First-principles data

Si(110) with adsorbed H covering the rest of the surface, band of the Si-H stretch of SiH bonded to three Si (2 modes per cell) at the reacting site before the step SiH2Cl2(g) → SiH2Cl* + Cl* (at two bonded surface atoms (bare Ge and bare Ge)), slab model with a cell area of 1.3 nm² / r²SCAN+rVV10 / ⟨d⟩ of the stretching bonds: 1.496 Å / interatomic force constant along the bond axis, from the Cartesian Hessian: 15.7 eV/Å²
clean Mo(110) surface, band of the antisymmetric C-H stretch of CH2 bonded to C and S (mixed with the antisymmetric C-H stretch of CH3 bonded to C; one mode per cell) at the reacting site after the step EtSH → SEt* + H* (EtSH dissociates at a bond to H), slab model with a cell area of 1.1 nm² / rev-vdW-DF2 (remark: the product may have lower forms) / ⟨d⟩ of the stretching bonds: 1.101 Å
α-cristobalite SiO2(101) with 4.9 single silanols per nm², band of the antisymmetric C-H stretch of CH3 bonded to O (4 modes per cell) at the reacting site after the step O-H* + SiPh(OMe)3 → O-SiPh(OMe)2* + MeOH, 1.6 nm² cell / rev-vdW-DF2 (remark: the product may have lower forms) / ⟨d⟩ of the stretching bonds: 1.100 Å
hydroxylated m-HfO$_2$($\bar{1}$11) surface (OH coverage: 2.3 nm⁻² terminal, 2.3 nm⁻² bridging), band of the Hf-O stretch of OH bonded to two Hf (mixed with the skeletal bend at Hf bonded to three Cl and three O; one mode per cell) at the reacting site after the step O-H* + HfCl4 → O-HfCl3* + HCl, slab model with a cell area of 1.3 nm² / r²SCAN+rVV10 (remark: the product may have lower forms) / ⟨d⟩ of the stretching bonds: 2.146 Å / interatomic force constant along the bond axis, from the Cartesian Hessian: 6.4 eV/Å²
β-Si$_3$N$_4$(0001) surface terminated with 6.0 NH$_2$ and 6.0 NH per nm², band of the antisymmetric Si-N stretch of NH bonded to two Si (mixed with the bend of NH bonded to two Si; one mode per cell) at the reacting site after the step N-H* + Hf(NMe2)4 → N-Hf(NMe2)3* + HNMe2, slab model with a cell area of 1.5 nm² / r²SCAN+rVV10 (remark: the product may have lower forms) / ⟨d⟩ of the stretching bonds: 1.708 Å / interatomic force constant along the bond axis, from the Cartesian Hessian: 20.6 eV/Å² / assigned motion's contribution to the vibrational band: 40 %
clean alpha-Al$_2$O$_3$ (0001), band of the symmetric Si-C stretch of CH3 bonded to Si (mixed with the motion of the slab's own bonds; one mode per cell) at the reacting site after the step SiMe3(NMe2) → SiMe3* + NMe2*, slab model with a cell area of 1.4 nm² / r²SCAN+rVV10 (remark: the product may have lower forms) / ⟨d⟩ of the stretching bonds: 1.863 Å / interatomic force constant along the bond axis, from the Cartesian Hessian: 14.8 eV/Å² / assigned motion's contribution to the vibrational band: 38 %
otherwise H-covered 4H-SiC(000-1) with bilayer steps, band of the Si-H stretch of SiH3 bonded to Si (the lower in wavenumber of 2 such; one mode per cell) at the reacting site after the step SiH4(g) → SiH3* + H* (at an atom of a step's edge and the lower terrace's nearest (bare Si and bare C); with very narrow terraces), slab model with a cell area of 2.6 nm² / DFT (PBEsol) (remark: the product may have lower forms) / ⟨d⟩ of the stretching bonds: 1.509 Å